Crystal & Space group & Case & Method & Remark & Electron affinity [eV] \\
\hline
Ca3VN3 & Cmcm & (001) surface, 10.0 Å film & DFT (PBEsol) & - & 2.4 \\
Cu2CdGeSSe3(010) surface & Cm & 8.0 Å film & HSEsol & - & 4.2 \\
Ba2CuP2O8 & C2/m & (001) surface, 6.6 Å film & DFT (r2SCAN) & not the ground state & 4.0 \\
K3BP2(110) surface & C2/c & 18.5 Å film & DFT (LDA) & - & 1.8 \\